Simulation summary

[r2SCAN meta-GGA] Hf3Nb5C2N6 in Amm2, +2% biaxial strain in the (001) plane, other dimensions held: mean distance to the nearest neighbour = 2.218 Å, shortest distance from N to its first shell of neighbours = 2.197 Å, longest distance from N to its first shell of neighbours = 2.398 Å
[PBE+U] Ni2Tl3O4 in Fddd, orthorhombic: largest spin moment on one atom = 1.780 μB
[PET-OMat-S (machine-learned potential)] Li2HgBi in F-43m, cubic: formation energy = -0.26 eV/atom
[rSCAN] SnHf2SiO8 in Pm (remark: doubtful: it includes the strain energy of another functional's geometry): formation energy = -3.08 eV/atom
[GGA-PBEsol] Li3Cu3PAs in P3m1, +1% uniaxial strain along [1-100]: lattice constant a = 4.091 Å, lattice constant c = 7.449 Å, density = 4.922 g/cm³, mean distance to the nearest neighbour = 2.394 Å, shortest distance from As to its first shell of neighbours = 2.386 Å, longest distance from As to its first shell of neighbours = 2.738 Å
[PET-OMat-S (machine-learned potential)] Zr4Al2CN in P-3m1: volume = 17.0 Å³/atom
[DFT-LDA] TiReS3Se in P3m1, trigonal (remark: doubtful: it includes the strain energy of another functional's geometry): formation energy = -0.96 eV/atom
[DFT-LDA] ordered MoSe0.5Te1.5 in Imm2, orthorhombic, +2% biaxial strain in the (010) plane, other dimensions held: energy relative to the unstrained cell = 10.46 meV/atom, mean in-plane stress, positive in tension = 3.422 GPa
[MS2] CrCl3, 2D slab, +3% biaxial strain in its plane: ionization energy = 7.40 eV
[PET-MAD-S 1.6 (machine-learned potential)] InC in Fm-3m, cubic: volume = 13.7 Å³/atom
[GGA-PBEsol] W3MoCrN5 in P3m1, trigonal, +1% uniaxial strain along [0001]: volume = 9.7 Å³/atom
[MACE-MPA-0 (machine-learned potential)] FeCoB2 in Pmc2_1, orthorhombic, +0.8% uniaxial strain along [001]: energy relative to the unstrained cell = 0.409 meV/atom, uniaxial stress, positive in tension = 2.112 GPa
[GGA-PBE] pyrargyrite (Ag3SbS3) in R3c, at 1.5 GPa: hole mass (harmonic mean over directions) = 0.477 m_e
[GGA-PBE] W6PtPd in P4/mmm, tetragonal: volume = 15.8 Å³/atom
[r2SCAN meta-GGA] Zr2CN in P-3m1, trigonal (remark: without LO-TO splitting): highest zone-center phonon frequency = 682 cm-1
[PBE+rVV10L] Sr2RuNbO6 in P4/mmm: density of states within about 0.2 eV of the Fermi level = 0.245 states/eV per atom, largest spin moment on one atom = 0.888 μB
[PET-OMAD-S+D3(BJ) (machine-learned potential)] Ga2AlAs3 in P3m1, +2.4% biaxial strain in the (0001) plane (remark: without LO-TO splitting): highest zone-center phonon frequency = 362 cm-1
[GGA-PBE] Ru2Pt in P-3m1, on the lattice of Ru2Co (remark: doubtful): Drude plasma energy (along c) = 6.520 eV
[vdW-DF-cx] SrPbTiSnS6 in F-43m, cubic (remark: doubtful: it includes the strain energy of another functional's geometry): formation energy = -1.00 eV/atom
[RPBE] ordered Sn0.25Ge0.75Se in Cm, monoclinic, +4.5% shear strain between [001] and [010]: energy relative to the unstrained cell = 4.610 meV/atom, shear stress = 1.237 GPa
[MACE-MPA-0 (machine-learned potential)] Tl2ClI in Amm2, -4.5% uniaxial strain along [100], other dimensions held (remark: without LO-TO splitting): highest zone-center phonon frequency = 112 cm-1
[r2SCAN meta-GGA] CoNiSi4 in P4/nmm, tetragonal: density of states within about 0.4 eV of the Fermi level = 0.188 states/eV per atom
[PBE+D3(BJ)] 2H-TaSe2 in P6_3/mmc, hexagonal: density of states within about 0.2 eV of the Fermi level = 0.814 states/eV per atom, energy relative to the R3m structure = 5.66 meV/atom
[GGA-PBE] WP in P-6m2, hexagonal: density of states within about 0.2 eV of the Fermi level = 0.399 states/eV per atom, mean Fermi velocity = 6.578 10⁵ m/s